When La2SbSe (C2/m) is calculated with AM05, the mean density of states in a window of roughly ±0.4 eV centred on EF is 0.480 states/eV per atom.

We ran SG4 on Ag4InGa3Sb4 (Pm) and found that its mean density of states in a window of roughly ±0.4 eV centred on EF is 0.411 states/eV per atom.

When Zr4Fe4AlGa (C2/m) is calculated with HISS, the mean density of states in a window of roughly ±0.4 eV centred on EF is 0.360 states/eV per atom and the mixing energy relative to Zr2Fe2Al and Zr2Fe2Ga in the Immm structure is -0.691 meV atom⁻¹.

We ran PBEsol+SOC on LaInO (P4/nmm) and found that its mean density of states in a window of roughly ±0.4 eV centred on EF is 0.425 states/eV per atom.

We ran r2SCAN+SOC on TiIrPt2 (P4/mmm) and found that its mean density of states in a window of roughly ±0.4 eV centred on EF is 0.495 states/eV per atom.

When MoIrPt8 (P4/m) is calculated with DFT (LDA), the mean density of states in a window of roughly ±0.4 eV centred on EF is 0.992 states/eV per atom.

We ran DFT-PBEsol on CoAgGaSe2S (P1) (remark: not the ground state) and found that its mean density of states in a window of roughly ±0.4 eV centred on EF is 0.539 states/eV per atom, its spin polarisation in the vicinity of the Fermi level is -28.35 % and its highest spin magnetic moment among all atomic sites is 1.701 Bohr magnetons.

When Hf3TiGa4Sb4 (I4mm) is calculated with DFT-r2SCAN, the mean density of states in a window of roughly ±0.4 eV centred on EF is 0.693 states/eV per atom, the maximum phonon frequency at Γ (simulation cell) is 213.0 cm-1 and the mixing energy relative to TiGaSb and HfGaSb in the P4/nmm structure is 7.735 meV atom⁻¹.

When VCr (Pm-3m) is calculated with DFT-r2SCAN, the mean density of states in a window of roughly ±0.4 eV centred on EF is 1.044 states/eV per atom, the maximum phonon frequency at Γ (simulation cell) is 324.8 cm-1 and the ΔH_mix from the Im-3m end members V and Cr is -83.36 meV atom⁻¹.

When NiIn2 (Fm-3m) is calculated with rSCAN (remark: doubtful), the mean density of states in a window of roughly ±0.4 eV centred on EF is 0.394 states/eV per atom.

When Y3AlN (Pm-3m) is calculated with DFT (LDA), the mean density of states in a window of roughly ±0.4 eV centred on EF is 0.369 states/eV per atom, the arithmetic mean of the Voigt and Reuss shear moduli is 74.54 GPa, the aggregate Young's modulus Y (VRH) is 179.5 GPa, the C11 is 213.1 GPa, the C12 is 45.06 GPa and the C44 is 68.82 GPa.

We ran N12 on TaIrPtAl (R3m) (lattice parameters set to TaIrCoAl values) and found that its mean density of states in a window of roughly ±0.4 eV centred on EF is 0.750 states/eV per atom.